First-principles data

1. CaCdZn₂S₄ (space group I-42m): r²SCAN enthalpy of formation -1.2 eV atom⁻¹
2. LiScSeS (space group P3m1): r²SCAN modulus of rigidity 18 GPa, tensile modulus 48 GPa